{"compound": "cubic TiMn2", "space_group": "Fd-3m", "system": "AFM ↑↑↓↓", "method": "PBEsol", "calculated band gap [eV]": 0.00}
{"compound": "rhombohedral Sc3C2", "space_group": "R-3m", "method": "revTPSS", "electronic DOS in a window of about ±0.2 eV centered on the Fermi energy [states/eV per atom]": 0.347}